First-principles data

Formula & System & Method & Remark & Energy relative to the bulk rutile (P42/mnm) phase [meV per cation] \\
\hline
a free-standing (110) film of 6 cation layers cut from rutile (P42/mnm) TiO2 & 2×1 cell, bare & r²SCAN on r²SCAN+rVV10 geometries & not checked against measurements; these methods wrongly put other TiO2 phases below rutile & 125.1 \\